Simulation summary

Within r2SCAN, Cu6AuGe (P-6m2) is found to have a crystallographic density D$_x$ of 10.61 g/cc, a ΔE vs. competing phases of 13 meV/atom, a cohesion energy of 3.84 eV per atom and an electronic density of states at the Fermi level N(E$_F$) of 0.30 per eV per atom.